RhV<sub>2</sub>C (space group P6<sub>3</sub>/mmc, no. 194), Vac<sub>C</sub><sup>0</sup> defect, C-rich regime
functional: r2SCAN
E<sub>form</sub>: 2.21 eV

antiperovskite Cr<sub>3</sub>AsN, V<sub>N</sub><sup>0</sup> defect, N-rich regime
functional: r2SCAN
E<sub>form</sub>: 2.79 eV

Ni<sub>3</sub>CoSi<sub>8</sub> (space group Pm-3m, no. 221), V<sub>Si</sub><sup>0</sup> defect, Si-rich regime
functional: r2SCAN
E<sub>form</sub>: 1.38 eV

Co<sub>3</sub>Fe (space group P4/mmm, no. 123), V<sub>Co</sub><sup>0</sup> defect, Wyckoff site 2g, x = 0, y = 0, z = 0.38, cobalt-rich environment
functional: r2SCAN
E<sub>form</sub>: 1.62 eV

antiperovskite InSc<sub>3</sub>C (space group Pm-3m, no. 221), V<sub>C</sub><sup>0</sup> defect, C-rich regime
functional: r2SCAN
E<sub>form</sub>: 2.33 eV

α-Al2O3 (space group R-3c), neutral Al vacancy, Al-rich
functional: r2SCAN
E<sub>form</sub>: 13.03 eV

Cu<sub>2</sub>SrO<sub>2</sub> (space group I4<sub>1</sub>/amd, no. 141), V<sub>Sr</sub><sup>0</sup> defect, Sr-rich regime
functional: r2SCAN
E<sub>form</sub>: 5.50 eV

KVH<sub>2</sub>P<sub>2</sub>O<sub>6</sub> (space group Cmc2<sub>1</sub>, no. 36), Vac<sub>P</sub><sup>0</sup> defect, 4a site (0, 0.5, 0.85), P-rich conditions
functional: r²SCAN+U
E<sub>form</sub>: 3.98 eV

ottemannite Sn2S3 (space group Pnma), neutral S vacancy, site 4c at 0.28 0.25 0.71, S-rich
functional: r²SCAN+rVV10
E<sub>form</sub>: 1.68 eV

Ce3Ru4Al12 (space group P63/mmc), neutral Ce vacancy, Ce-rich
functional: r2SCAN
E<sub>form</sub>: 3.02 eV

TaAs (tantalum arsenide) (space group I4<sub>1</sub>md, no. 109), V<sub>Ta</sub><sup>0</sup> defect, Ta-rich regime
functional: r2SCAN
E<sub>form</sub>: 3.12 eV

MgSeO<sub>4</sub> (magnesium selenate) (space group Cmcm, no. 63), V<sub>Se</sub><sup>0</sup> defect, Se-rich regime
functional: r2SCAN
E<sub>form</sub>: 6.44 eV

epsilon-InNi, V<sub>In</sub><sup>0</sup> defect, Wyckoff position 2d (1/3, 2/3, 0.5), In-rich conditions
functional: r2SCAN
E<sub>form</sub>: 2.29 eV

MnRb<sub>2</sub>S<sub>2</sub> (space group Ibam, no. 72), V<sub>S</sub><sup>0</sup> defect, S-rich regime
functional: r²SCAN+rVV10
E<sub>form</sub>: 4.54 eV

half-Heusler RuZrSb, V<sub>Sb</sub><sup>0</sup> defect, Sb-rich regime
functional: r2SCAN
E<sub>form</sub>: 2.89 eV

GaTi<sub>2</sub>N MAX phase, V<sub>N</sub><sup>0</sup> defect, N-rich regime
functional: r2SCAN
E<sub>form</sub>: 5.06 eV

MgY<sub>2</sub>Ge<sub>2</sub> (space group P4/mbm, no. 127), V<sub>Ge</sub><sup>0</sup> defect, Ge-rich regime
functional: r2SCAN
E<sub>form</sub>: 2.56 eV

MgCoGe (space group P4/nmm), neutral Mg vacancy, Mg-rich
functional: r2SCAN
E<sub>form</sub>: 1.50 eV

FeB-type zirconium monosilicide, V<sub>Si</sub><sup>0</sup> defect, Si-rich regime
functional: r2SCAN
E<sub>form</sub>: 2.90 eV

La3TaO7 (space group P-1), neutral O vacancy, site 2i at 0.06 0.98 0.25, O-rich
functional: r2SCAN
E<sub>form</sub>: 6.63 eV

Y<sub>4</sub>C<sub>7</sub> (space group P2<sub>1</sub>/c, no. 14), V<sub>Y</sub><sup>0</sup> defect, Wyckoff position 4e at (0.05, 0.16, 0.16), Y-rich limit
functional: r2SCAN
E<sub>form</sub>: 4.87 eV

KSc2F7 (space group Cmmm), neutral F vacancy, site 8q at 0.19 0.14 0.5, F-rich
functional: r2SCAN
E<sub>form</sub>: 6.38 eV

ordered In<sub>0.5</sub>Ga<sub>0.5</sub>N (space group I-42d, no. 122), V<sub>N</sub><sup>0</sup> defect, N-rich regime
functional: r2SCAN
E<sub>form</sub>: 1.51 eV

cubic Laves phase Rh<sub>2</sub>Y, V<sub>Y</sub><sup>0</sup> defect, Y-rich regime
functional: r2SCAN
E<sub>form</sub>: 2.66 eV

L21 AlMnRh<sub>2</sub>, V<sub>Rh</sub><sup>0</sup> defect, Rh-rich regime
functional: r2SCAN
E<sub>form</sub>: 1.89 eV

CuTi<sub>5</sub>Sb<sub>3</sub> (space group P6<sub>3</sub>/mcm, no. 193), V<sub>Cu</sub><sup>0</sup> defect, Cu-rich regime
functional: r2SCAN
E<sub>form</sub>: 0.75 eV

Sr<sub>2</sub>Ta<sub>2</sub>O<sub>7</sub> (strontium pyrotantalate) (space group Cmcm, no. 63), V<sub>Sr</sub><sup>0</sup> defect, Wyckoff 4c, x = 0, y = 0.55, z = 0.25, strontium-rich
functional: r2SCAN
E<sub>form</sub>: 9.76 eV

tetragonal molybdenum dioxide, V<sub>O</sub><sup>0</sup> defect, O-rich regime
functional: r²SCAN+U
E<sub>form</sub>: 5.05 eV

Zn<sub>2</sub>SnO<sub>4</sub> (zinc orthostannate) (space group Cmmm, no. 65), V<sub>O</sub><sup>0</sup> defect, Wyckoff position 4j (0, 0.28, 0.5), O-rich limit
functional: r2SCAN
remark: Another defect let the crystal relax to a form that is 15 meV per atom lower, so the crystal is unstable at 0 K, and these numbers are for the undistorted form
E<sub>form</sub>: 3.88 eV

Gd<sub>2</sub>Mo<sub>3</sub>O<sub>12</sub> (gadolinium molybdate) (space group Pba2, no. 32), V<sub>Mo</sub><sup>0</sup> defect, Wyckoff 4c, x = 0.01, y = 0.21, z = 0.38, molybdenum-rich
functional: r2SCAN
E<sub>form</sub>: 11.64 eV

TiCr<sub>2</sub>LiSe<sub>6</sub> (space group P-3m1, no. 164), V<sub>Li</sub><sup>0</sup> defect, Li-rich regime
functional: r²SCAN+rVV10
E<sub>form</sub>: 2.41 eV

LaAsO<sub>4</sub> (lanthanum arsenate) (space group I4<sub>1</sub>/a, no. 88), V<sub>La</sub><sup>0</sup> defect, La-rich regime
functional: r2SCAN
E<sub>form</sub>: 15.07 eV